crystal & case & method & remark & result \\
\hline
second transition state in the aqueous cleavage of the Si-Si bond of Si(BH3⁻)(SiH3)(OH)-SiH3 (a cluster model of silicon with boron) by HF & 3 further explicit waters, etchant at 1 mol/L, direct path with no adduct; at this point: 2 H transfers & ωB97M-V/SMD//B3LYP-D4 & - & net atomic charge of the silicon centre from intrinsic atomic orbitals 1.22 e; IAO charge on the leaving Si -0.08 e \\
fourth transition state in the aqueous cleavage of the Si-Ge bond of SiH2(GeH3)-GeH3 (a cluster model of SiGe) by HF2⁻ with NH4⁺ & 3 further explicit waters, etchant at 1 mol/L, its parts already together, associative path; at this point: H transfer & ωB97M-V/SMD//B3LYP-D4 & - & net atomic charge of the silicon centre from intrinsic atomic orbitals 0.99 e; IAO charge on the leaving Ge -0.23 e \\
first transition state in the aqueous cleavage of the Si-Si bond of SiH(SiH3)2-SiH3 (a cluster model of silicon) by F⁻ & 3 further explicit waters, etchant at 1 mol/L, direct path with no adduct; at this point: Si-F forms, Si-O forms and Si-Si breaks & ωB97M-V/SMD//B3LYP-D4 & - & net atomic charge of the silicon centre from intrinsic atomic orbitals 0.70 e; IAO charge on the leaving Si -0.27 e \\
the second intermediate in the aqueous cleavage of the Si-Ge bond of Si(GeH3)(OH)2-GeH3 (a cluster model of SiGe) by NH3 & 3 further explicit waters, etchant at 1 mol/L, associative path; at this point: with the bond broken and a new group on the center & ωB97M-V/SMD//B3LYP-D4 & - & net atomic charge of the silicon centre from intrinsic atomic orbitals 1.50 e; IAO charge on the leaving Ge -0.39 e; WBI(Si–N, new bond) 0.56 \\
the second transition state in the aqueous cleavage of the Si-Sb bond of SiH2(OH)-SbH2 (a cluster model of antimony-doped silicon) by water & 3 further explicit waters, in pure water, direct path with no adduct; at this point: H transfer & ωB97M-V/SMD//B3LYP-D4 & - & net atomic charge of the silicon centre from intrinsic atomic orbitals 1.39 e; IAO charge on the leaving Sb -0.27 e \\
second intermediate in the aqueous cleavage of the Si-Si bond of Si(SiH3)(OH)2-SiH3 (a cluster model of silicon) by water (helped by F⁻) & 3 further explicit waters, etchant at 1 mol/L, associative path; at this point: with the bond broken and a new group on the center & ωB97M-V/SMD//B3LYP-D4 & - & net atomic charge of the silicon centre from intrinsic atomic orbitals 1.53 e; IAO charge on the leaving Si -0.25 e \\
the third transition state in the aqueous cleavage of the Si-Si bond of SiH3-SiH3 (a cluster model of silicon) by HF2⁻ & 3 further explicit waters, etchant at 1 mol/L, associative path; at this point: Si-F forms and H transfer & ωB97M-V/SMD//B3LYP-D4 & - & net atomic charge of the silicon centre from intrinsic atomic orbitals 1.07 e; IAO charge on the leaving Si -0.30 e; Wiberg bond order (WBO) of the forming silicon–fluorine bond 0.14 \\
third intermediate in the aqueous cleavage of the Si-Ge bond of SiH3-GeH3 (a cluster model of SiGe) by F⁻ & 3 further explicit waters, etchant at 1 mol/L, associative path; at this point: with the bond broken and a new group on the center & ωB97M-V/SMD//B3LYP-D4 & - & net atomic charge of the silicon centre from intrinsic atomic orbitals 1.06 e; IAO charge on the leaving Ge -0.39 e \\
sixth transition state in the aqueous cleavage of the Si-N bond of SiF3-NHSiH3 (a cluster model of silicon nitride) by NH2OH (by its O) & 3 further explicit waters, etchant at 1 mol/L, associative path; at this point: Si-N breaks & ωB97M-V/SMD//B3LYP-D4 & - & net atomic charge of the silicon centre from intrinsic atomic orbitals 2.00 e; IAO charge on the leaving N -1.03 e \\
the third intermediate in the aqueous cleavage of the Si-Si bond of SiH3-SiH3 (a cluster model of silicon) by F⁻ with NH4⁺ & 3 further explicit waters, etchant at 1 mol/L, its parts already together, associative path; at this point: with the bond broken and a new group on the center & ωB97M-V/SMD//B3LYP-D4 & - & net atomic charge of the silicon centre from intrinsic atomic orbitals 1.06 e; IAO charge on the leaving Si -0.29 e \\
the third transition state in the aqueous cleavage of the Si-Ge bond of SiH3-GeH3 (a cluster model of SiGe) by OH⁻ & 3 further explicit waters, etchant at 1 mol/L, associative path; at this point: H transfer & ωB97M-V/SMD//B3LYP-D4 & - & net atomic charge of the silicon centre from intrinsic atomic orbitals 1.01 e; IAO charge on the leaving Ge -0.12 e \\
third transition state for cleavage of the Si–Ge bond in the SiGe cluster model Si(GeH3)(OH)2-GeH3 by OH⁻ in aqueous solution & 3 further explicit waters, etchant at 1 mol/L, associative path; at this point: H transfer & ωB97M-V/SMD//B3LYP-D4 & - & net atomic charge of the silicon centre from intrinsic atomic orbitals 1.58 e; IAO charge on the leaving Ge -0.11 e \\
second intermediate (Int2) for HF2⁻ attack on SiH2(OH)-Ge(SiH3)3 (a cluster representing SiGe) leading to Si–Ge bond rupture in water & 3 further explicit waters, etchant at 1 mol/L, associative path; at this point: with the bond broken and a new group on the center & ωB97M-V/SMD//B3LYP-D4 & - & net atomic charge of the silicon centre from intrinsic atomic orbitals 1.44 e; IAO charge on the leaving Ge -0.62 e; WBI(Si–F, new bond) 0.60 \\
third transition state in the aqueous cleavage of the Si-Ge bond of Si(GeH3)(OH)2-GeH3 (a cluster model of SiGe) by water (helped by H3PO4) & 3 further explicit waters, etchant at 1 mol/L, associative path; at this point: 2 H transfers & ωB97M-V/SMD//B3LYP-D4 & - & net atomic charge of the silicon centre from intrinsic atomic orbitals 1.55 e; IAO charge on the leaving Ge -0.13 e \\
the second transition state in the aqueous cleavage of the Si-Si bond of Si(BH3⁻)(SiH3)(OH)-SiH3 (a cluster model of silicon with boron) by F⁻ & 3 further explicit waters, etchant at 1 mol/L, direct path with no adduct; at this point: H transfer & ωB97M-V/SMD//B3LYP-D4 & continuum solvation is poor at so high a charge & net atomic charge of the silicon centre from intrinsic atomic orbitals 1.22 e; IAO charge on the leaving Si -0.01 e \\
third transition state in the aqueous cleavage of the Si-Si bond of Si(GeH3)(SiH3)(OH)-SiH3 (a cluster model of SiGe) by OH⁻ & 3 further explicit waters, etchant at 1 mol/L, associative path; at this point: H transfer & ωB97M-V/SMD//B3LYP-D4 & - & net atomic charge of the silicon centre from intrinsic atomic orbitals 1.10 e; IAO charge on the leaving Si -0.05 e \\
third transition state in the aqueous cleavage of the Si-Si bond of Si(OH)3-SiH3 (a cluster model of silicon) by F⁻ & 2 further explicit waters, etchant at 1 mol/L, associative path; at this point: H transfer & ωB97M-V/SMD//B3LYP-D4 & - & net atomic charge of the silicon centre from intrinsic atomic orbitals 1.97 e; IAO charge on the leaving Si -0.10 e \\
the third transition state in the aqueous cleavage of the Si-Ge bond of SiH2(OH)-Ge(GeH3)3 (a cluster model of SiGe) by HF2⁻ & 3 further explicit waters, etchant at 1 mol/L, associative path; at this point: H transfer & ωB97M-V/SMD//B3LYP-D4 & - & net atomic charge of the silicon centre from intrinsic atomic orbitals 1.44 e; IAO charge on the leaving Ge -0.32 e \\
fourth transition state in the aqueous cleavage of the Si-Ge bond of SiF3-GeH3 (a cluster model of SiGe) by HF2⁻ & 3 further explicit waters, etchant at 1 mol/L, associative path; at this point: 2 H transfers & ωB97M-V/SMD//B3LYP-D4 & - & net atomic charge of the silicon centre from intrinsic atomic orbitals 2.10 e; IAO charge on the leaving Ge -0.34 e \\
second intermediate in the aqueous cleavage of the Si-Si bond of SiH2(OH)-Si(SiH3)3 (a cluster model of silicon) by HF2⁻ & 3 further explicit waters, etchant at 1 mol/L, associative path; at this point: with the bond broken and a new group on the center & ωB97M-V/SMD//B3LYP-D4 & - & net atomic charge of the silicon centre from intrinsic atomic orbitals 1.44 e; IAO charge on the leaving Si -0.52 e; WBI(Si–F, new bond) 0.61 \\
the fourth transition state in the aqueous cleavage of the Si-Si bond of SiH(OSiH3)2-SiH3 (a cluster model of silicon's native oxide) by F⁻ & 3 further explicit waters, etchant at 1 mol/L, associative path; at this point: H transfer & ωB97M-V/SMD//B3LYP-D4 & - & net atomic charge of the silicon centre from intrinsic atomic orbitals 1.66 e; IAO charge on the leaving Si -0.13 e \\
second intermediate in the aqueous cleavage of the Si-H bond of SiH(SiH3)2-H (a cluster model of silicon) by OH⁻ & 3 further explicit waters, etchant at 1 mol/L, associative path; at this point: with the bond broken and a new group on the center & ωB97M-V/SMD//B3LYP-D4 & - & net atomic charge of the silicon centre from intrinsic atomic orbitals 0.70 e; IAO charge on the leaving H -0.51 e; WBI(Si–O, new bond) 0.79 \\
second intermediate in the aqueous cleavage of the Si-C bond of Si(OH)3-C≡CH (a cluster model of a low-k film, as made or after a plasma) by HF2⁻ & 3 further explicit waters, etchant at 1 mol/L, associative path; at this point: with the bond broken and a new group on the center & ωB97M-V/SMD//B3LYP-D4 & - & net atomic charge of the silicon centre from intrinsic atomic orbitals 1.98 e; IAO charge on the leaving C -0.52 e; WBI(Si–F, new bond) 0.60 \\
second intermediate in the aqueous cleavage of the Si-C bond of Si(CH2SiH3)2(OH)-CH2SiH3 (a cluster model of SiC or SiCO) by acid hydrolysis with H3O⁺ & 3 further explicit waters, etchant at 1 mol/L, dissociative path; at this point: with the bond broken and nothing in its place & ωB97M-V/SMD//B3LYP-D4 & - & net atomic charge of the silicon centre from intrinsic atomic orbitals 1.62 e; IAO charge on the leaving C -0.89 e \\
second intermediate (Int2) for OH⁻ attack on SiH(GeH3)2-GeH3 (a cluster representing SiGe) leading to Si–Ge bond rupture in water & 3 further explicit waters, etchant at 1 mol/L, associative path; at this point: with the bond broken and a new group on the center & ωB97M-V/SMD//B3LYP-D4 & - & net atomic charge of the silicon centre from intrinsic atomic orbitals 0.73 e; IAO charge on the leaving Ge -0.37 e; WBI(Si–O, new bond) 0.73 \\
fifth transition state in the aqueous cleavage of the Si-Si bond of SiH2(OH)-Si(OH)3 (a cluster model of silicon) by HF2⁻ & 3 further explicit waters, etchant at 1 mol/L, associative path; at this point: 2 H transfers & ωB97M-V/SMD//B3LYP-D4 & - & net atomic charge of the silicon centre from intrinsic atomic orbitals 1.44 e; IAO charge on the leaving Si 1.05 e \\
second intermediate (Int2) for OH⁻ attack on Si(OH)3-GeH3 (a cluster representing SiGe) leading to Si–Ge bond rupture in water & 3 further explicit waters, etchant at 1 mol/L, associative path; at this point: with the bond broken and a new group on the center & ωB97M-V/SMD//B3LYP-D4 & - & net atomic charge of the silicon centre from intrinsic atomic orbitals 1.93 e; IAO charge on the leaving Ge -0.38 e \\
second intermediate in the aqueous cleavage of the Si-Si bond of Si(SiH3)F2-SiH3 (a cluster model of silicon) by NH3 & 3 further explicit waters, etchant at 1 mol/L, associative path; at this point: with the bond broken and a new group on the center & ωB97M-V/SMD//B3LYP-D4 & - & net atomic charge of the silicon centre from intrinsic atomic orbitals 1.59 e; IAO charge on the leaving Si -0.27 e \\